GGA-PBE gives t-zirconium oxide (under biaxial strain of +2.4% in the (001) plane) an energy relative to the unstrained cell of 21.05 meV/atom and a mean in-plane stress, positive in tension of 11.80 GPa.

GGA-PBE predicts that ScNi2Si2 in I4/mmm (on the lattice of LaNi2Si2) has a density of states within about 0.2 eV of the Fermi level of 0.655 states/eV per atom.

optB86b-vdW+U gives KNaCr2Se4 in C2/m (spins alternating (010) planes) a magnetic moment of 0.0 μB/atom.

GGA-PBEsol gives ScAl4BN6 in P3m1 a hole mass (harmonic mean over directions) of 1.082 m_e.

MACE-MPA-0 (machine-learned potential) predicts that an ultrathin sheet of niobium diselenide (isotropic in-plane strain of +3.6%) has a lowest optical phonon at the zone centre (negative if imaginary) of 107.3 cm⁻¹.

r²SCAN predicts that Sr2ZrTiO6 in Amm2 (starting from the Amm2 structure) (remark: without LO-TO splitting) has a highest zone-center phonon of 775 cm-1.

LDA predicts that Ba2OS in R-3m (under biaxial strain of +1% in the (0001) plane) has a volume of 25 Å³/atom.

rigid-ion Morse (force field) gives Zn2TiSnO6 in C2/m (remark: without LO-TO splitting) a highest zone-center phonon of 832 cm-1.

AM05 predicts that BaCuHfO4 in I4mm has a formation energy of -2.4 eV/atom.

r²SCAN predicts that In5AlP4As2 in P3m1 has a hole mass (harmonic mean over directions) of 0.217 m_e.

GGA-PBEsol gives Cd2SeTe in Amm2 (remark: doubtful: it includes the strain energy of another functional's geometry) a formation energy of -0.3 eV/atom.

GGA-PBEsol gives SrTiO3 in R3m (on the lattice of BaTiO3) a mean distance to the nearest neighbour of 2.038 Å and a mean distance from the Sr site to its 12 nearest neighbours of 2.825 Å.

PBE+D3(BJ) predicts that Ge4S5Te3 in Pm (on the lattice of Hf4S5Te3) has a density of states within about 0.4 eV of the Fermi level of 0.388 states/eV per atom.

GGA-PBEsol gives wurtzite AlN in P63mc (+2.4% biaxial strain in the (0001) plane) an energy relative to the unstrained cell of 15.90 meV/atom and a mean in-plane stress, positive in tension of 9.754 GPa.

PET-OMat-S (machine-learned potential) predicts that Ti2PtAg in P4/mmm has a lowest optical phonon at the zone centre (negative if imaginary) of 77.84 cm⁻¹.

PET-OMAD-S (machine-learned potential) gives clinoenstatite (magnesium metasilicate) in P21/c (+3.38% shear, axes [010] and [001]) an energy relative to the unstrained cell of 2.779 meV/atom and a shear stress of 2.546 GPa.

PW91 gives an ultrathin sheet of SnMgO2 (uniaxial ε = -1.5% along the shortest lattice translation) a calculated smallest direct gap of 3.084 eV.

SevenNet-0 (machine-learned potential) gives NaAg2Br2I in P3m1 (under biaxial strain of +3% in the (11-20) plane) an energy relative to the unstrained cell of 1.004 meV/atom and a mean in-plane stress, positive in tension of 0.229 GPa.

r2SCAN+SOC gives ScBN2 in R3m an electron effective mass of 1.39 m_e.

PBE+D3(BJ) predicts that AuSbAsBr in R3m has an electron effective mass of 0.39 m_e.

PBE0@PBE predicts that aluminum antimonide in F-43m (under biaxial strain of -1.5% in the (001) plane) has a calculated band gap of 2.3 eV. In experiments on unstrained AlSb (zincblende, F-43m), the band gap is 1.58 eV (300 K).

PET-OMat-S (machine-learned potential) gives DyY in P-6m2 a formation energy of 0.0 eV/atom.

LAK predicts that InGa6AlN8 in Cm (uniaxial [100] strain of +3%) has a calculated band gap of 2.1 eV.

PBE+U predicts that GdTi2F11 in Ibam has a volume of 14 Å³/atom.